formula & symmetry & functional & DD-r²SCANH Eg(min. direct) − Eg(fundamental) [eV] \\
\hline
Be3Se4Zn & Pmn2_1, no. 31 & DD-r2SCANH with spin-orbit coupling & 0.14 \\
AlCd2InSb2Te2 & C2, no. 5 & DD-r2SCANH with spin-orbit coupling & 0.00 \\
sodium trichlorostannate (NaSnCl3) & R3c, no. 161 & DD-r2SCANH with spin-orbit coupling & 0.02 \\
Ga2GeMgN4 & Pmn2_1, no. 31 & DD-r2SCANH with spin-orbit coupling & 0.00 \\
K4OBr2 & I4/mmm & DD-r2SCANH with spin-orbit coupling & 0.00 \\
BaMg2Bi2 & P-3m1 & DD-r2SCANH with spin-orbit coupling & 0.00 \\
BaN2Si & Cmce, no. 64 & DD-r2SCANH with spin-orbit coupling & 0.17 \\
PtSSn & Pca2_1, no. 29 & DD-r2SCANH with spin-orbit coupling & 0.19 \\
MoS8W & P1, no. 1 & DD-r2SCANH with spin-orbit coupling & 0.10 \\
Ga3Mo2S7 & P-6 & DD-r2SCANH with spin-orbit coupling & 0.28 \\
nowackiite (As4Cu6S12Zn3) & - & DD-r2SCANH with spin-orbit coupling & 0.16 \\
Be3CdTe4 & P-4m2, no. 115 & DD-r2SCANH with spin-orbit coupling & 0.02 \\
Bi(IO3)(SO4) & P21/c & DD-r2SCANH with spin-orbit coupling & 0.00 \\
CdCu2GeS2Se2 & C2, no. 5 & DD-r2SCANH with spin-orbit coupling & 0.00 \\
GaIn3S3Se & Pm, no. 6 & DD-r2SCANH with spin-orbit coupling & 0.43 \\
Ba(IO3)2·H2O & C2/c, no. 15 & DD-r2SCANH with spin-orbit coupling & 0.08 \\